Computed values

We ran r²SCAN+rVV10 on NaMoAs (P6_3/m, no. 176) and found that its modulus of rigidity (G) is 24 GPa and its Young's modulus E is 62 GPa.
When Rb5Ti24Cl29 (C2/m, no. 12) is calculated with r²SCAN+rVV10, the ρ is 3.42 g cm⁻³, the ΔE vs. competing phases is 39 meV atom⁻¹, the E_coh is 4.33 eV/atom and the total density of states (TDOS) at E_F is 0.17 per eV per atom.
Experimentally, UPt3 (P63/mmc) has a density of 19.43 g/cm³ (DO19 type, X-ray density, X-ray diffraction). When hexagonal UPt3 is calculated with r2SCAN, the ρ is 19.17 g cm⁻³, the ΔE vs. competing phases is -67 meV atom⁻¹, the E_coh is 6.51 eV/atom and the total density of states (TDOS) at E_F is 1.10 per eV per atom.
When Cs2PdI4 (P4/mmm, no. 123) is calculated with r²SCAN+rVV10, the compression modulus is 10 GPa.